Calculated properties

| Crystal | System | Method | Remark | Lower limit of the decimal logarithm of the uptake rate on Co covered with H relative to that on SiO₂ at 250 °C | Lower limit of the decimal logarithm of the uptake rate on Co covered with H relative to that on SiO₂ at 350 °C | Upper bound on log10 of the H/Co-to-SiO₂ uptake rate ratio (250 °C) | Upper bound on log10 of the H/Co-to-SiO₂ uptake rate ratio (350 °C) |
|---|---|---|---|---|---|---|---|
| Co(0001) + 1 ML H (fcc) vs. a-SiO₂, 4.1 OH/nm² | initial uptake of tricarbonyl(trimethylenemethane)ruthenium with no inhibitor, precursor at 10 Pa | transition-state theory on optB88-vdW//r²SCAN+rVV10 (no better than guessing on published processes) | r2SCAN+rVV10 missed its lab check on sticking probabilities; first steps on ideal surfaces, not a film's selectivity; one patch of a glass that a learned potential made; the limits are for a further step that takes 1 s or no time; the reference surface relaxed to a lower form; the slab has a lower form; this approach missed its lab check on selectivity; uptake on H-covered Co may be too low | -16.4 | -14.3 | -14.2 | -10.4 |